According to PBE, a (100)-oriented SiGe surface in Pmma (H-capped slab of thickness 9.9 Å) has an ionization potential of 4.6 eV. At the r2SCAN level, the (100) surface of SrCl2 in Pnnm (16.5 Å film) shows an ionization potential of 7.8 eV. At the rSCAN level, a (100)-oriented GaB2N3 surface in Imm2 (slab thickness = 4.1 Å) shows an ionization potential of 5.9 eV. According to PBEsol, a (001)-oriented monoclinic ZrO2 surface in P2_1/c (slab thickness = 7.8 Å) has an ionization potential of 7.2 eV. At the r2SCAN level, a (110)-oriented chalcopyrite-type CuPN2 surface (slab thickness = 9.3 Å) shows an ionization potential of 5.6 eV. According to PBEsol, a (110)-oriented rock-salt BaO surface in Fm-3m (slab thickness = 7.9 Å) has an ionization potential of 2.8 eV. When BaO (Fm-3m) is measured, the ionisation energy is 5 eV (photoemission threshold). According to RPBE, a (100) film of BaHCl (~9 Å thick, outermost Ba replaced by Ca) has an ionization potential of 6.1 eV. According to PBE+D3(BJ), the (0001) surface of α-quartz SiO2 in P3221 (7.3 Å film) has an ionization potential of 8.6 eV. In the lab, SiO2 (amorphous) shows an ionisation energy of 9.4 eV. According to PW91, the (11-20) surface of AlBAs2 in R3m (16.4 Å film) has an ionization potential of 4.5 eV. According to HSE06@PBE, a (11-20)-oriented PbSnSSe surface in R3m (slab thickness = 12.8 Å) has an ionization potential of 4.8 eV. According to PBE, a (010)-oriented In2AlSb2As surface in Imm2 (slab thickness = 13.3 Å) has an ionization potential of 4.4 eV. According to r2SCAN, a (11-20)-oriented Pb5S3Se2 surface in R-3m (slab thickness = 8.5 Å) has an ionization potential of 4.8 eV. According to PBEsol, the (11-20) surface of ScAlO3 in R3c (10.1 Å film) has an ionization potential of 6.7 eV. According to HSE06, a (111)-oriented pyrite-type MgTe2 surface (slab thickness = 12.3 Å) has an ionization potential of 6.1 eV. At the PBE level, a sheet of W2Se3Te (remark: doubtful) shows an ionization potential of 4.8 eV. At the r2SCAN level, the (010) surface of GeSi2C2Sn in Cm (6.9 Å film) shows an ionization potential of 4.9 eV.